At the r2SCAN + T-matrix and Boltzmann transport level, interstitial Mg in zinc-blende AlAs (F-43m) (charge +2, no free-carrier scattering, 1e20 defects/cm³) (remark: this method missed its lab check on dopants that give free carriers; the defect's scattering is probably a little low) shows a mean phonon scattering rate at 0.5 THz due solely to defect-induced IFC changes of 0.0052 ns⁻¹, a mean phonon scattering rate at 1 THz due solely to defect-induced IFC changes of 0.11 ns⁻¹, a mean phonon scattering rate at 1.5 THz due solely to defect-induced IFC changes of 0.79 ns⁻¹, a mean phonon scattering rate at 2 THz due solely to defect-induced IFC changes of 4.0 ns⁻¹, a mean phonon scattering rate at 3 THz due solely to defect-induced IFC changes of 52 ns⁻¹ and a mean phonon scattering rate at 4 THz due solely to defect-induced IFC changes of 97 ns⁻¹.
At the ωB97M-V//ωB97X-D3(BJ) level, gaseous Zr(NH2)(NMe2) (name: amido(dimethylamido)zirconium) (remark: a ground state's spin is unsure; spin-contaminated) shows a relative electronic energy of the triplet (singlet = 0) of 0.11 eV.
According to HSE06, substitutional gallium on the hafnium site in ordered Hf0.5Zr0.5O2 (Pc, monoclinic) (polar orthorhombic phase, Hf and Zr in alternate (001) planes, charge +1, spin 1, about C1 symmetry, nucleus: Zr with 7 O at 2.02 to 2.35 Å, 2.35 Å from the atom with the most spin) (remark: a lower, rearranged state exists) has a quadrupolar coupling constant of ⁹¹Zr of -43.5 MHz, an EFG asymmetry parameter η of 0.18, a Voronoi atomic spin population ρ of -0.011 electrons, a s contribution to the site's PAW-sphere spin magnetisation of -0.002 electrons, a net p-electron spin within the atom's projector augmented-wave sphere of -0.001 electrons and a d contribution to the site's PAW-sphere spin magnetisation of -0.007 electrons.
At the RPBE at r2SCAN's lattice level, the indium–hydrogen complex (In_Ga–H_i) in monoclinic Ga2O3 (charge +1, at a 6-fold site of Ga, C1 symmetry, local vibrational mode: the 3rd highest of 3, a bend or wag of H across its bond to O) (remark: may lie within the host's longitudinal optical band) shows an ω_harm (80-site cell, 1 k-point) of 902 cm^-1.